Crystal & Symmetry & System & Theory & Remark & Specific surface energy [J/m²] \\
\hline
(11-20) YScAsTe surface & #160 & 8.0 Å slab & optPBE-vdW & doubtful: it includes the strain energy of another functional's geometry & 1.11 \\
Y3Ni2Zn & P4/mmm & (101) surface, 12.9 Å film & HSE06 & doubtful: it includes the strain energy of another functional's geometry & 1.42 \\
(001) NbW surface & #129 & 19.4 Å slab & LDA & doubtful: it includes the strain energy of another functional's geometry & 3.28 \\
(001) ScWN$_3$ surface & #11 & 7.5 Å slab & PET-MAD-S 1.6 (machine-learned potential) & - & 1.01 \\